Calculated properties

According to r2SCAN, tetragonal V<sub>5</sub>Si<sub>3</sub> (#140) has a Re ε<sub>r</sub> at 633 nm wavelength of 1.0 and a dielectric loss factor ε″ at 633 nm wavelength of 24.
According to r2SCAN, monoclinic Hf<sub>2</sub>CuAs (#11) has a reflectivity (450 nm) of 42 %, a reflectivity (550 nm) of 40 %, a reflectivity (633 nm) of 43 % and a reflectivity (650 nm) of 43 %.
At the r2SCAN level, ZrCrB4 (Cmmm) shows a volume scaling exponent of the magnetic moment of 2.75 and a K of 245 GPa.
At the r2SCAN level, trigonal CaRhTeO<sub>6</sub> (#163) shows a bulk modulus of 112 GPa.
According to r2SCAN, cubic Y<sub>2</sub>MnGa<sub>6</sub> (#225) has a calculated energy band gap of 0.00 eV.
According to r2SCAN, monoclinic Sr<sub>2</sub>PtIrO<sub>6</sub> (#12) has an electric field gradient (EFG) V<sub>zz</sub> at strontium nuclei of -7.48 ×10²¹ V/m², an EFG asymmetry parameter η at the Sr site of 0.37, a Sr quadrupolar coupling magnitude of 55.1 MHz and a Sr NQR frequency ν<sub>NQR</sub> (highest line) of 9.09 MHz.
At the r2SCAN level, monoclinic BaMg<sub>3</sub>Si<sub>2</sub> (#12) shows a cell volume per atom of 24.1 Å^3/atom.
At the r2SCAN level, tetragonal La<sub>2</sub>VIr<sub>3</sub>P<sub>4</sub> (#115) shows a density of states at the Fermi level with spin-orbit coupling of 0.37 per eV per atom and an atomization energy per atom with SOC of 5.66 eV atom⁻¹.